First-principles data

Task: estimate the ωB97M-V//ωB97X-D3(BJ) result for the gas-phase dissociative electron attachment e⁻ + B(OEt)2 → B(OEt) + OEt⁻ (remark: not checked against measurements).
Answer: thermochemical threshold E$_{th}$(0 K) 1.85 eV

Q: What does PBE0-D3(BJ)//ωB97X-D3(BJ) give for the gas-phase dissociative ionization e⁻ + BF2I → BFI⁺ + F + 2 e⁻ (remark: not checked against measurements)?
A: The thermochemical threshold E$_{th}$(0 K) is 14.44 eV.

Q: What does r²SCAN-D4//ωB97X-D3(BJ) give for the gas-phase dissociative electron attachment e⁻ + Hf(OMe)3(SMe) → Hf(OMe)3⁻ + SMe (remark: not checked against measurements)?
A: The thermochemical threshold E$_{th}$(0 K) is 3.54 eV.

Q: What does PBE0-D3(BJ)//ωB97X-D3(BJ) give for the gas-phase dissociative ionization e⁻ + InEtCl2 → InCl2 + C2H5⁺ + 2 e⁻ (remark: not checked against measurements)?
A: The thermochemical threshold E$_{th}$(0 K) is 10.53 eV.

Task: estimate the ωB97M-V//ωB97X-D3(BJ) result for H⁻ formation from gaseous AcOH by electron-induced ion-pair dissociation, leaving a rearranged CH$_2$C(O)OH⁺ fragment (parent molecule: acetic acid) (remark: not checked against measurements).
Answer: thermochemical threshold E$_{th}$(0 K) 11.57 eV

Task: estimate the ωB97M-V//ωB97X-D3(BJ) result for the gas-phase dissociative ionization e⁻ + BHMeCl → BHCl + CH3⁺ + 2 e⁻ (remark: not checked against measurements).
Answer: thermochemical threshold E$_{th}$(0 K) 14.32 eV

Q: What does PBE0-D3(BJ)//ωB97X-D3(BJ) give for dissociative ionization of gaseous CoF$_2$(NH$_2$) to CoF$_2$⁺ + NH$_2$ + 2e⁻ by electron impact (remark: not checked against measurements)?
A: The thermochemical threshold E$_{th}$(0 K) is 12.68 eV.

Q: What does B2GP-PLYP-D3(BJ)//ωB97X-D3(BJ) give for the gas-phase ion-pair process e⁻ + Ti(SH)$_3$ → Ti(SH)$_2$⁺ + SH⁻ + e⁻ (remark: not checked against measurements)?
A: The thermochemical threshold E$_{th}$(0 K) is 8.70 eV.

Task: estimate the B2GP-PLYP-D3(BJ)//ωB97X-D3(BJ) result for the electron-induced dipolar dissociation of gaseous C$_2$F$_5$Cl into F⁻ and CF$_2$ClCF$_2$⁺ (parent molecule: chloropentafluoroethane) (remark: not checked against measurements).
Answer: thermochemical threshold E$_{th}$(0 K) 10.80 eV

Q: What does ωB97M-V//ωB97X-D3(BJ) give for the gas-phase ion-pair formation e⁻ + AlMe(SH) → Al(SH)⁺ + CH3⁻ + e⁻ (remark: not checked against measurements)?
A: The thermochemical threshold E$_{th}$(0 K) is 10.09 eV.

Task: estimate the r²SCAN-D4//ωB97X-D3(BJ) result for the gas-phase dissociative ionization e⁻ + SnCl3(NEt2) → SnCl3 + NEt2⁺ (rearranged) + 2 e⁻ (remark: not checked against measurements).
Answer: thermochemical threshold E$_{th}$(0 K) 7.47 eV

Q: What does B2GP-PLYP-D3(BJ)//ωB97X-D3(BJ) give for the gas-phase dissociative electron attachment e⁻ + SnH2Et → SnHEt⁻ + H (remark: not checked against measurements)?
A: The thermochemical threshold E$_{th}$(0 K) is 0.98 eV.

Task: estimate the CCSD(T)//ωB97X-D3(BJ) result for the Ir(CO)⁻ + C$_2$H$_4$⁺ ion-pair channel of gas-phase Ir(C$_2$H$_4$)(CO) under electron impact (remark: not checked against measurements; includes a large, rough spin-orbit shift).
Answer: thermochemical threshold E$_{th}$(0 K) 10.62 eV

Q: What does ωB97M-V//ωB97X-D3(BJ) give for the gas-phase dissociative electron attachment e⁻ + GaI2 → GaI + I⁻ (remark: not checked against measurements)?
A: The thermochemical threshold E$_{th}$(0 K) is -2.00 eV.

Task: estimate the ωB97M-V//ωB97X-D3(BJ) result for the gas-phase ion-pair formation e⁻ + GeCl2(NCMe) → GeCl(NCMe)⁺ + Cl⁻ + e⁻ (NCMe: acetonitrile) (remark: not checked against measurements).
Answer: thermochemical threshold E$_{th}$(0 K) 6.44 eV

Q: What does B2GP-PLYP-D3(BJ)//ωB97X-D3(BJ) give for the gas-phase dissociative electron attachment e⁻ + ZnMe(OCH2CF3) → Zn(OCH2CF3)⁻ + CH3 (remark: not checked against measurements)?
A: The thermochemical threshold E$_{th}$(0 K) is 1.12 eV.